Task: estimate the DFT (PBE) result for BaCo2AsPO8 in R3 (-3% biaxial strain in the (0001) plane).
Answer: out-of-plane strain normal to (0001) 4.031 %

Task: estimate the DFT (PBE) result for monoclinic HfZr2N3 in No. 11.
Answer: formation energy from the elements -1.74 eV/atom